Simulation summary

Crystal, Space group, Theory, Polycrystalline shear modulus in the Voigt-Reuss-Hill approximation [GPa], E_VRH [GPa], Highest Γ-point phonon frequency of the simulation cell [cm⁻¹], Enthalpy of mixing ΔH_mix from the F-43m end members TaMnCoGa and TaMnCoAl [meV per atom], Isotropic Poisson ratio (VRH), "Speed of sound (longitudinal, polycrystalline) [km/s]"
orthorhombic Ta3Mn3Co3Al2Ga, "Imm2, orthorhombic", DFT-PBEsol, 125.0, 317.6, 350.2, -0.813, 0.270, 6.003